First-principles data

Hf on Si's site near the interface of monoclinic HfO2(001) on amorphous SiO2, 0.9 Å into the amorphous SiO2 from interface 2, at a site bonded to 4 O, Fermi level at the VBM of monoclinic HfO2, against hcp Hf and Si
functional: HISS
remark: one site in one model; a hybrid's energy for a metal is a doubtful reference; not checked against measurements
ΔHf (q = 0): -1.52 eV
ΔHf (q = -1): 4.74 eV
ΔHf (q = -2): 11.78 eV

the reaction CHNH2* → CNH2* + H* on Al/Ru-terminated RuAl(110)
functional: harmonic transition-state theory on rev-vdW-DF2
remark: this method missed its lab check on barriers
log10(k1/s⁻¹), forward step, T = 200 °C: 10.3
log10(k1/s⁻¹), forward step, T = 300 °C: 10.8
log10(k1/s⁻¹), forward step, T = 400 °C: 11.2
log10 of the reverse rate constant in s⁻¹ at 300 °C, per site at unit coverages: 2.3

the aqueous conversion of [Ti(H3SiO4)2(OH)3(H2O)]⁻ (octahedral, singlet, ligand bound by 2 O, protonated at O ×6) to [Ti(H3SiO4)2(OH)3]⁻ (trigonal bipyramidal, singlet, ligand bound by 2 O, protonated at O ×6), balanced by liquid water; ligand, in any protonation state: silicate
functional: ωB97M-V/SMD//B3LYP-D4 with no outer waters
remark: not checked against measurements
ΔG⦵ at 25 °C: -6.0 kJ/mol

wurtzite GaN (P63mc), Li on Ga's site next to Sc on Ga's site, charge -2, Cs symmetry, local vibrational mode: the 5th highest of 9, mostly of atoms other than the defect's Li, in a phonon gap
functional: DFT-r2SCAN
fraction of the mode's kinetic energy on one N atom 2.03 Å from the defect Li atom: 0.42
fraction of the mode's kinetic energy on one N atom 2.05 Å from the defect Li atom: 0.10
fractional contribution of the defect's lithium atom to the kinetic energy of the mode: 0.09
kinetic energy distribution (KED) fraction for the more strongly contributing of 2 N atoms located 2.01 Å from the defect Li: 0.07
fractional contribution to the mode's kinetic energy from the smaller contributor of 2 nitrogen atoms 2.01 Å from the defect's lithium: 0.06
mode KE fraction on one nearby Sc: 0.05

isolated Ta adatom at the A-type step (square microfacet) of Os(0001)
functional: RPBE
remark: the same calculation in r2SCAN+rVV10 missed its lab check on metal adatoms
adatom binding energy at the foot of the step, relative to the free atom (negative if bound): -8.514 eV

a-InGaZnO (In:Ga:Zn = 2:3:1), Zn atom (neighbours O at 1.88, 1.91, 2.09 and 2.18 Å; nearest metal Ga at 2.90 Å; 5.64 Å from the defect) at an O vacancy with one H 6.0 Å away (charge 0; as H on metal; the missing O was bonded to 1 In and 2 Ga; the metals nearest to the vacant site are In at 2.0 Å, Zn at 2.2 Å, Ga at 2.5 Å, Ga at 3.0 Å and In at 3.1 Å)
functional: DFT-r2SCAN
remark: not checked against measurements; a learned potential made the glass; the isotropic part lacks core polarization; this form is never the stable one in HSE06
A_iso(⁶⁷Zn): 27.9 MHz
principal value of A(⁶⁷Zn) with the smallest magnitude: 17.4 MHz
zinc-67 principal hyperfine parameter A of intermediate magnitude: 26.8 MHz
largest-magnitude ⁶⁷Zn A-tensor principal component: 39.5 MHz

α-Al2O3 (R-3c), C on Al's site, net spin 1 μB at charge 0 and 0 μB at charge -1
functional: HSE06 + one-dimensional multiphonon theory
remark: it has rearranged away from the named sites; other routes probably dominate; such values missed their lab check badly, and real capture can be far faster
direct nonradiative multiphonon hole capture cross section at T = 300 K, initial charge state -1: 1.6e-20 cm²
direct nonradiative multiphonon hole capture cross section at T = 150 K, initial charge state -1: 1.7e-20 cm²
direct nonradiative multiphonon hole capture cross section at T = 450 K, initial charge state -1: 3e-20 cm²
direct multiphonon hole capture coefficient at 300 K for the defect in charge state -1: 1.3e-13 cm³/s
activation energy of the hole capture cross section near 300 K for charge state -1: 0.02 eV

amorphous In-Zn oxide (In:Zn = 1:2), Zn atom (with a share of the trapped electrons; neighbours O at 1.98, 2.03 and 2.04 Å; nearest metal Zn at 2.35 Å; 2.24 Å from the defect) at interstitial H (charge -1; as a hydroxyl; nearest metals Zn at 2.2 Å, In at 2.5 Å, Zn at 2.5 Å, Zn at 2.6 Å and Zn at 2.7 Å)
functional: LAK on r2SCAN geometries
remark: such values missed their lab check; a learned potential made the glass; it may ionize in a larger cell; metals trap two of the electrons, and in HSE06 such forms are almost never as stable as charge +1; includes a lasting rearrangement of the glass
⁶⁷Zn quadrupolar coupling constant C_Q: -13.0 MHz
electric-field-gradient (EFG) asymmetry η: 0.82

ordered Mg0.5Zn0.5O (Pmc2_1), W atom occupying a Mg lattice site, ordered structure, atoms exchanged with the bulk elements
functional: r2SCAN with HSE06 band edges
remark: not checked against measurements
defect formation enthalpy with the Fermi energy at midgap: 3.31 eV
defect charge state q (EF at midgap): 2 e

amorphous SrTiO3, reaction Sr-O + H2 → Sr-H + H-O of one molecule with one Sr-O bond, at one 2.55 Å bond picked for a low transition state, with the attacked Sr bonded to 8 O, and the leaving O to 2 Ti and 2 Sr at angles of 99°, 118° and 155° to the bond
functional: r2SCAN+rVV10
remark: barely checked against measurements; a learned potential made the glass; other bonds change too; probably about 0.2 eV too low, to judge by coupled cluster on molecules; the search is unsure in glasses with a metal; reducing the cations instead may be far more favourable; the attacked bond doesn't fully break
TS energy (relative to the isolated molecule and bare glass): 0.44 eV
Ea (from the molecule's lowest state next to the bond): 0.14 eV

monoclinic (P21/c) ZrO2 with Ca on 6.25% of the cation sites and W on 6.25% of the cation sites, stress-free, one quasi-random Zr28Ca2W2O64 cell
functional: DFT (LDA)
remark: not checked against measurements
relative energy (polar Pca2_1 phase = 0): -29.6 meV per formula unit

the aqueous cleavage of the Sn-O bond of Sn(CH3)2(OH)-OSn(OH)2CH3 (a cluster model of a tin-oxo resist) by HF, 3 further explicit waters, etchant at 1 mol/L, a path on which the metal first binds the new group
functional: B3LYP-D4/C-PCM
remark: this method missed its lab check; the metal has fewer neighbors than in many solids, so may react far more easily than its film; the metal may hold too few waters; ωB97M-V's barriers on metals are below measured ones; forms with a further bridge, which can be much lower, were left out
Gibbs free energy increase at 25 °C between the two points that define the ωB97M-V barrier: 24.5 kJ/mol

α-cristobalite SiO2(101) surface with 4.9 single silanol groups per nm², band of the antisymmetric C-H stretch of CH3 bonded to C (4 modes per cell) at the reacting site after the step O-H* + Hf(MeCp)2Me(OMe) → O-Hf(MeCp)2Me* + MeOH, 1.6 nm² surface cell
functional: r2SCAN+rVV10
remark: such values missed their lab check in r2SCAN+rVV10; the product may have lower forms
ω_harm (lowest mode of the band): 3073 1/cm
highest harmonic frequency in the band: 3125 1/cm

H-terminated 4H-SiC(000-1) (one H per top C) with 9.2 H per nm² replaced by Br, removal of one surface atom as SiBr4(g), 0.98 nm² supercell
functional: r2SCAN+rVV10
remark: not checked against measurements; a rebuilt layer, which a real surface needn't reach; an upper bound; on the hexagonally stacked one of this polytype's two terraces
lowest-energy removal cost among the sites examined, any ligands taken off the surface: 4.26 eV

rutile SnO2 (P42/mnm), Al on Sn's site next to Zn on Sn's site, charge -2, spin 1/2, about Cs symmetry, nucleus: Sn with 6 O at 2.02 to 2.09 Å, 4.8 Å from the atom with the most spin
functional: DD-PBE0 on HSE06 geometries
net unpaired spin inside the atomic Voronoi polyhedron: -0.001 electrons

gas-phase oxidative addition Ru(Me-amd)2(CO) + N2H4 → Ru(Me-amd)2(NH2)2(CO), Me-amd: N,N'-dimethylacetamidinate
functional: r2SCAN-D4//ωB97X-D3(BJ)
remark: the same calculation in ωB97M-V missed its lab check on transition metals' reaction enthalpies; a species has a lower, rearranged form
reaction enthalpy ΔHr (298 K): -50.7 kJ/mol

TaN (P-62m), hafnium impurity atoms dissolved, Δμi ≤ 0 and vacancy E_f ≥ 0 as the only bounds on the rich limits, no limits from other compounds
functional: optB86b-vdW on r2SCAN geometries
remark: the same calculation in r2SCAN missed its lab check; may not be converged with the cell's size; this route is in doubt
Ta-rich equilibrium activation enthalpy of diffusion via V_Ta, with its most stable site as the zero of energy: 6.56 eV
N-rich equilibrium activation enthalpy of diffusion via V_Ta, with its most stable site as the zero of energy: 3.88 eV

chlorine-passivated Si0.5Ge0.5(100)-2×1 surface (one Cl on each dimer atom), Hf atom (bonded to 4 N, and to Cl of the surface) of intact adsorbed Hf(NMe2)4, θ = 0.82 nm⁻²
functional: r2SCAN+rVV10
remark: one random arrangement of the alloy; at best metastable, as a reacted form is lower
shortest Hf–N bond length: 2.00 Å
Hf-N bond length (max): 2.32 Å
adsorbate–substrate bond distance d(Hf–Cl): 2.77 Å
height along the surface normal, measured from the adsorbate-free slab's topmost heavy atom: 1.7 Å

anatase TiO2(001) with 5.5 HCl per nm² adsorbed on the clean surface, reaction HCl(g) → HCl(surface, split or whole), 1.28 nm² supercell
functional: rev-vdW-DF2//r2SCAN+rVV10
remark: not checked against measurements; a rebuilt layer, which a real surface needn't reach; the starting surface has a lower form
mean ΔE_rxn from zero up to this coverage: -1.33 eV
average reaction energy from 3.1 per nm² to this coverage: -0.81 eV

B dopant at the fcc-Cu Σ27[1-10](115) STGB, most energetically favourable interstice, solute density of one atom per 1.00 nm²
functional: DFT-r2SCAN
remark: this method missed its lab check
E_seg relative to an interstitial site in bulk Cu (negative if bound): -1.01 eV

H-terminated Ge(110) (one H per top Ge atom) with 2.2 H per nm² replaced by Cl, removal of one surface atom as GeCl2(g), 1.36 nm² supercell
functional: HSE06//r2SCAN+rVV10
remark: not checked against measurements; an upper bound
lowest-energy removal cost among the sites examined, any ligands taken off the surface: 3.58 eV

AlAs (F-43m), Al-site Zn at the 30° As-core Shockley partial, Burgers vector 1/6⟨112⟩, line along ⟨110⟩, glide plane (111), core structure: glide set, with its core atoms paired along the line, one defect per 16.1 Å of line
functional: DFT-r2SCAN
remark: this method missed its lab check in Si; includes the potential of a charged line, which depends on the cell
defect–dislocation interaction energy at defect charge q = -1, with attraction counted as positive: 0.39 eV

bare Al(111), C atom (in C6H7; bonded to 3 C, and to Al of the surface) of reacted Pt(MeCp)Me3 (split into C3H9Pt (on Al) and C6H7 (on Al)), coverage 0.91 per nm²
functional: r2SCAN ΔSCF on r2SCAN+rVV10 geometries
remark: not checked against measurements; other products may be lower; a charge-transfer final state, so the main line may lie higher
core-level C 1s binding-energy shift (relative to C bonded to 3 C and Pt in gaseous Pt(MeCp)Me3, after adding the adsorbate-free surface's work function): -1.32 eV
final-state (screening) part of the C 1s shift (relative to C bonded to 3 C and Pt in gaseous Pt(MeCp)Me3, after adding the adsorbate-free surface's work function): -1.73 eV

(0001) surface of β-Si3N4 covered with NH2 (6.0 nm⁻²) and NH (6.0 nm⁻²), reaction N-H* + SiH3(NEt2) → N-SiH3* + HNEt2 (first ligand exchange), cell area 1.50 nm²
functional: HSE06-D3(BJ)//r2SCAN+rVV10 with a ωB97M-V cluster correction
remark: r2SCAN+rVV10 missed its lab check on barriers
reaction barrier with respect to the adsorbed initial state: 1.36 eV
saddle-point energy relative to the reactant asymptote: 0.80 eV
reverse barrier from the adsorbed products: 1.57 eV
overall energy barrier including desorption (largest rise from any state to a subsequent one): 1.36 eV

reaction Ti(CH3)Cl3(g) + 7 SiH3Cl(g) → TiSi2(s) + 5 SiCl2(g) + 10 H2(g) + CH4(g)
functional: CCSD(T) with measured sublimation enthalpies and rev-vdW-DF2's formation energy of the solid
enthalpy of reaction at 298 K: 5.44 eV

a-Ga-Zn-O (cation ratio Ga:Zn = 2:1), Ga atom (bonded to 5 O; 4.00 Å from the defect) at an O vacancy holding one H (charge +1; as H on metal; the missing O was bonded to 3 Ga; nearest metals Ga at 1.6 Å, Ga at 2.7 Å, Ga at 3.2 Å, Ga at 3.4 Å and Zn at 3.4 Å)
functional: DFT-r2SCAN
remark: such values missed their lab check; a learned potential made the glass; the sign means little, as η is near 1
⁷¹Ga quadrupole coupling C_Q (eQV_zz/h): -4.9 MHz
electric-field-gradient (EFG) asymmetry η: 0.97

ZnTe (F-43m) with In on 3.12% of the Zn sites (5.6×10²⁰ cm⁻³), periodic array of neutral dopants, at the undoped r2SCAN+rVV10 lattice, no spin-orbit coupling
functional: LAK on r2SCAN geometries
remark: not checked against measurements; the conduction band edge is ill-defined
change in energy on doping of the lowest minority-spin level arising from the splitting of the conduction band edge: -0.115 eV
spectral weight of the lowest component of the split conduction band minimum in the minority-spin channel: 49 %
ΔE on doping, 2nd-lowest split CBM level (minority spin): 0.044 eV
spectral weight of the second-lowest CBM-derived level (minority spin): 49 %

subsurface interstitial B under the stepped Rh(211) surface, 1.4 B atoms/nm², most stable site up to 2.15 Å deep
functional: r2SCAN+rVV10 on rescaled rev-vdW-DF2 geometries
remark: the same calculation in rev-vdW-DF2 missed its lab check on pure metals; the slab may have a lower magnetic state
incorporation energy of B with μ_B = E(BH3) − 3/2 E(H2) (gas-phase molecules, negative when exothermic): -1.61 eV
E − E(B on surface): 0.62 eV

Nb2O5 glass, one triplet O2 molecule, most stable site in a single supercell, center 2.68 Å from the nearest unperturbed host atom, shortest guest–host distance d(O–O) = 2.68 Å
functional: rev-vdW-DF2 on r2SCAN+rVV10 geometries
remark: not checked against measurements; a learned potential made the glass; the search can miss sites where the gas takes an electron or reacts
E_sol (vs. free gas, < 0 if bound): 0.04 eV

gas-phase formation of WOF3I and AlFI2 from WOF4 and AlI3 via ligand exchange
functional: ωB97X-D3(BJ)
r(W–I) for the bond formed in the first product: 2.61 Å
W–I Mayer bond order in the first product (new bond): 1.15
first product's Hirshfeld charge on tungsten: 0.86 e
interatomic distance R(Al-F) of the newly created bond in the second product: 1.64 Å
second-product Mayer bond order for the newly created Al–F bond: 1.14
Hirshfeld atomic charge of Al in the second reaction product: 0.50 e

polar orthorhombic (Pca21) ZrO2 with Ba on 6.25% of the cation sites and compensating vacancies on 3.12% of the O sites, (001) film at -2% biaxial strain, one quasi-random Zr30Ba2O62 cell, uniform polarization reversal with oxygen crossing the cation planes, through Pbcm
functional: HSE06 on r2SCAN+rVV10 geometries
computed E_gap (at the transition state): 4.9 eV

Ta (Im-3m), one argon atom captured by a single vacancy, Ar adjacent to 9 Ta
functional: DFT-r2SCAN
remark: not checked against measurements
Eb of interstitial Ar to the vacancy (no ZPE, Eb > 0 for attraction): 4.41 eV
Eb of interstitial Ar to the vacancy (with ZPE, Eb > 0 for attraction): 4.43 eV